According to PBE, scheelite lutetium vanadate has a calculated min. direct gap of 2.54 eV. Experimentally, LuVO4 (I41/amd) has a band gap of 3.8 eV (single crystal).